Computed values

- gaseous RhO⁻, triplet, anion of: rhodium monoxide: ωB97X-D3(BJ) Hirshfeld atomic charge of Rh -0.51 e, Hirshfeld atomic charge of O -0.49 e, Hirshfeld spin on Rh 1.36, Hirshfeld spin on O 0.64
- gaseous Rh(O2CH)3⁺, doublet, cation of: tris(formato)rhodium: ωB97X-D3(BJ) Hirshfeld atomic charge of Rh 0.86 e, Hirshfeld charge on each formato ligand 0.05 e, Hirshfeld spin on Rh 0.82, Hirshfeld spin population on each formato ligand 0.06